Simulation summary

r²SCAN gives the EuGe₂ (110) surface (Cmmm) (Ge termination above Eu) a Eu magnetic moment (topmost sites, within atomic spheres) of 6.78 μB. r²SCAN gives the Cu₂In₂O₅ (110) surface (Pna2₁) (O termination above Cu, InO (out of In₂O) and InO₃) a Cu magnetic moment (topmost sites, within atomic spheres) of 0.61 μB.